crystal; space group; case; theory; remark; result
hexagonal gallium nitride; P63mc; substitutional P solute on the N site at the (0001) growth fault (I1), q = 0; PBEsol on r2SCAN geometries; not checked against measurements; ΔE_seg (site adjacent to the fault plane, nearest position, negative = segregation favored) -0.048 eV
cubic niobium; Im-3m; indium on the niobium sublattice at the γus configuration for (110) slip by 1/2[1-11]; PBEsol on r2SCAN geometries; not checked against measurements; ΔE_seg (site adjacent to the fault plane, nearest position, negative = segregation favored) 0.051 eV
CoSi(100) slab with one B atom substituted at the Si site 0.6 Å below its Co/Si-terminated surface; -; -; r2SCAN+rVV10 on rescaled rev-vdW-DF2 geometries; "the same calculation in rev-vdW-DF2 missed its lab check on pure metals; the slab may have a lower magnetic state"; solute segregation energy (zero at the corresponding site 4.4 Å deep, negative where this site is more stable) 0.15 eV
hexagonal silicon carbide; P63mc; substitutional N on the Si site at the (4,4) quadruple Shockley stacking fault on the (0001) plane, 4H stacking, Zhdanov indices ordered towards the Si face, total charge +1 e; HSE06 on r2SCAN geometries (VASP); "not checked against measurements; uncertain by about 0.01 eV from the potential step across the fault"; "energy change on moving the guest from a bulk cubic site on its lower-energy side of the polar fault to the site nearest the fault plane (negative if bound) 0.186 eV; energy change on moving the guest from a bulk cubic site on its lower-energy side of the polar fault to the lowest-energy site near the fault (negative if bound) 0.106 eV"
cubic gallium antimonide; F-43m; Sc replacing Ga at the coherent twin interface with (111) twin plane, rotation twin, q = 0; PBEsol on r2SCAN geometries; not checked against measurements; ΔE_seg (site adjacent to the fault plane, nearest position, negative = segregation favored) -0.068 eV
hexagonal indium nitride; P63mc; Ca_In at the (10-10) IDB* inversion domain boundary, q = -1; PBEsol on r2SCAN geometries; not checked against measurements; ΔE_seg (site adjacent to the fault plane, nearest position, negative = segregation favored) -0.095 eV
Ni/Si-terminated NiSi(111) with one Ni atom 1.7 Å below the surface replaced by O; -; O relaxes to an off-site position, axes chosen so that b < a < c; BEEF-vdW on rescaled rev-vdW-DF2 geometries; "the same calculation in rev-vdW-DF2 missed its lab check on pure metals; metastable, as the impurity lies lower away from the site; reference state: a whole plane shifted sideways, so it may depend on the slab's size"; solute segregation energy (zero at the corresponding site 4.0 Å deep, negative where this site is more stable) -1.15 eV
cubic scandium trialuminide; Pm-3m; W_Sc at the (111) APB, fault vector 1/2[1-10]; r2SCAN (VASP); "not checked against measurements; the reference site may not be converged"; "ΔE_seg (site adjacent to the fault plane, nearest position, negative = segregation favored) -0.890 eV; change in the fault energy per 1% of sites (of the Sc sites, estimated for a dilute random solution) -10.9 mJ/m²"
ZnO; P63mc; interstitial Cu at the I1 stacking fault on (0001), charge +1; r2SCAN; not checked against measurements; minimum segregation energy over sites in the planar fault, for the side of the polar fault on which the defect has the lower energy, negative if bound to the fault -0.193 eV
cubic gallium arsenide; F-43m; Ca replacing Ga at the coherent twin interface with (111) twin plane, rotation twin, q = -1; PBEsol on rescaled r2SCAN geometries (VASP); "not checked against measurements; uncertain by about 0.005 eV from the potential step across the fault"; "dopant segregation energy at the site closest to the fault plane, taken from the side of the polar fault with the lower dopant energy, negative values meaning segregation is favored -0.070 eV; dopant segregation energy at the most favorable site near the fault, taken from the side of the polar fault with the lower dopant energy, negative values meaning segregation is favored -0.095 eV"
cubic ruthenium aluminide; Pm-3m; substitutional Pt on the Ru site at the [001](110) unstable stacking fault; RPBE on r2SCAN geometries; "not checked against measurements; the reference site may not be converged; the straight path's top, though a path that relaxes sideways is lower"; "ΔE_seg (site adjacent to the fault plane, nearest position, negative = segregation favored) 0.201 eV; minimum segregation energy among sites near the fault, negative if attractive -0.016 eV"
cubic copper; Fm-3m; nitrogen interstitial at an intrinsic-type stacking fault with (111) fault plane; PBEsol on r2SCAN geometries; not checked against measurements; ΔE_seg, most favourable site in the fault, negative values favouring segregation -0.230 eV